Simulation summary

Task: estimate the optB88-vdW result for ordered Hf$_{0.5}$Zr$_{0.5}$Ta$_{1.5}$Nb$_{0.5}$C$_{3}$ (space group No. 8) (uniaxially strained by +1.5% along [001]).
Answer: density of states within about 0.4 eV of the Fermi level 0.304 states/eV per atom

Q: What does r²SCAN give for Mo$_{2}$Pt$_{4}$NiSi$_{5}$ (space group No. 6)?
A: The density of states within about 0.4 eV of the Fermi level is 0.434 states/eV per atom.